{"formula": "MoIr3Al2(110) surface", "sg": "#123", "case": "4.1 Å film", "xc": "r2SCAN", "surface energy [J/m²]": 2.69}